DFT results

CrBaN3 (P21/m)
functional: DFT (r2SCAN)
barium 5p occupation number per atom: 5.9
barium 5p band centre (filled states only, Fermi level at zero): -13.60 eV
chromium 3d occupation number per atom: 4.5
chromium 3d band centre (filled states only, Fermi level at zero): -3.49 eV
nitrogen 2p occupation number per atom: 3.7
nitrogen 2p band centre (filled states only, Fermi level at zero): -5.13 eV

Al5Ru6Sc (Immm)
functional: DFT (r2SCAN)
mean Bader atomic volume of scandium: 9.0 Å3
mean Bader atomic volume of ruthenium: 21.5 Å3
mean Bader atomic volume of aluminum: 5.5 Å3

Zn2LaSr (P4/mmm)
functional: DFT (r2SCAN)
small-sphere absorption in water over the 400–700 nm range: 26 μm²/μm³
small-sphere absorption in water over the 700–1350 nm range: 6.1 μm²/μm³

MnHP2O7 (manganese(III) hydrogen pyrophosphate) (P21/c)
functional: r2SCAN+U
avg. spin mag. moment per Mn (own + induced): 4 μ_B

Zr8Te2S (C2/m)
functional: DFT (r2SCAN)
ρλ product along the least favorable axis: 37.2 ×10⁻¹⁶ Ω m²

ZrY (Pmmn)
functional: DFT (r2SCAN)
mean Bader atomic volume of yttrium: 25.6 Å3
mean Bader atomic volume of zirconium: 29.9 Å3

CaLaNi2P2 (P-3m1)
functional: DFT (r2SCAN)
plasma frequency: 3.61 eV
root mean square (RMS) electron velocity on the Fermi surface: 5.26 ×10⁵ m/s
product of resistivity and mean free path: 21.3 ×10⁻¹⁶ Ω m²
lowest plasma frequency ω_p: 0.72 eV
largest principal plasma frequency: 4.39 eV
ρλ product along the best axis: 14.5 ×10⁻¹⁶ Ω m²

Rh3GaLi4O8 (R-3m)
functional: r2SCAN + spin-orbit coupling
r2SCAN-calculated gap including spin-orbit effects: 1.86 eV

Pd4Cu3SrO12 (Im-3)
functional: r2SCAN+U
ε″ (interband, 3 eV): 11
ε″ (interband, 5 eV): 5.6

AlRu6Sc5 (Immm), 99Ru Mössbauer effect
functional: DFT (r2SCAN)
mean isomer shift δ with respect to metallic ruthenium: -0.19 mm/s

Tl3PbBr5 (P212121)
functional: r2SCAN+rVV10
bromine 4p occupation number per atom: 5.4
VBM-referenced center of mass of the occupied Br 4p partial DOS: -1.57 eV

AlAu2Ba (Pnma)
functional: DFT (r2SCAN)
ε″ (interband, 3 eV): 6.8
ε″ (interband, 5 eV): 5.3

orthorhombic lanthanum ytterbium oxide (Pnma)
functional: DFT (r2SCAN)
average La Bader charge: 2.11 e
average Yb Bader charge: 2.11 e
average O Bader charge: -1.41 e

SbO5As (C2/c)
functional: DFT (r2SCAN)
ΔE_hull: 9 meV per atom
cohesion energy: 4.18 eV atom⁻¹
density ρ: 4.89 g cm⁻³
spin-orbit-corrected formation energy per atom: -1.373 eV atom⁻¹

ReP2O7 (P21)
functional: DFT (r2SCAN)
magnetization M: 0.00 μB/atom

RuRb2Br2F4 (P-1)
functional: DFT (r2SCAN)
E_f: -2.10 eV atom⁻¹